Simulation summary

rev-vdW-DF2 gives the surface reaction SiBr₂CH₃* → SiBrCH₃* + Br* over ZrSi₂(021), Si-terminated, axes c < a < b (remark: the saddle has no imaginary mode on a rigid slab; further bonds break past the saddle) a d(Si–Br) at the transition state for the bond being cleaved of 2.64 angstrom, a net Bader charge of the adsorbate at the transition state of -0.61 e and a ΔE_ZPE‡ for the forward reaction of -0.03 eV.